{"compound": "amorphous 2:1:2 indium-gallium-zinc oxide", "system": "Zn atom (neighbours O at 1.98, 1.99, 2.06 and 2.08 Å; nearest metal Zn at 2.82 Å; 4.18 Å from the defect) at an O vacancy with one H 3.8 Å away (charge 0; as H on metal; the missing O was bonded to 2 In and 1 Zn; the metals nearest to the vacant site are Zn at 1.6 Å, Ga at 1.8 Å, Zn at 2.2 Å, Zn at 3.1 Å and In at 3.1 Å)", "method": "LAK on r2SCAN geometries", "remark": "not checked against measurements; a learned potential made the glass; the isotropic part lacks core polarization; this form is never the stable one in HSE06", "isotropic value of the ⁶⁷Zn hyperfine A tensor [MHz]": 23.8, "principal value of A(⁶⁷Zn) with the smallest magnitude [MHz]": 22.9, "principal ⁶⁷Zn hyperfine coupling constant of intermediate magnitude [MHz]": 23.1, "principal ⁶⁷Zn hyperfine coupling constant of largest magnitude [MHz]": 25.3}